Computed values

| Compound | Case | Functional | Remark | Binding energy versus interstitial F 7.0 Å into amorphous InGaZnO4, positive if bound, p-type limit with EF at the a-InGaZnO4 VBM [eV] |
|---|---|---|---|---|
| nitrogen on oxygen's site with extra fluorine near the interface of amorphous SiO2 on amorphous InGaZnO4, model 2 | z = 1.5 Å into amorphous InGaZnO4, with z = 0 at interface 1 | hybrid DFT (HSE06) | one site in one model; an unsure charge correction; includes a wider rearrangement of the stack; its depth differs with its charge; not checked against measurements | -0.16 |